According to TASK on r2SCAN+rVV10 geometries, a short-circuited W(110)/Hf0.5Zr0.5O2(001)/W(110) capacitor with a polar Pca2_1 film (8 cation planes thick, ordered alloy, bcc W strained to fit the film, abrupt single-domain model, polarization counted from cubic fluorite, with Ta in place of all the outermost cations and 1/2 O added for each outermost cation at its top interface, polarized away from the top interface) (remark: not checked against measurements) has a shift of the top interface's electron barrier from the stoichiometric interface's of 0.38 eV.

According to TASK on r2SCAN+rVV10 geometries, a short-circuited Mo(110)/Hf0.5Zr0.5O2(001)/Mo(110) capacitor with a polar Pca2_1 film (8 cation planes thick, ordered alloy, bcc Mo strained to fit the film, abrupt single-domain model, polarization counted from cubic fluorite, with 1/6 O removed for each outermost cation at its top interface, polarized toward the top interface) (remark: not checked against measurements) has a shift of the top interface's electron barrier from the stoichiometric interface's of 0.11 eV.

At the TASK on r2SCAN+rVV10 geometries level, a short-circuited Ru(0001)/Hf0.5Zr0.5O2(111)/Ru(0001) capacitor with a polar Pca2_1 film (6 cation planes thick, ordered alloy, hcp Ru strained to fit the film, abrupt single-domain model, polarization counted from cubic fluorite, with Ta in place of all the outermost cations and 1/2 O added for each outermost cation at its top interface, polarized toward the top interface) (remark: not checked against measurements; the film became distorted at an interface) shows a shift of the top interface's electron barrier from the stoichiometric interface's of -0.90 eV.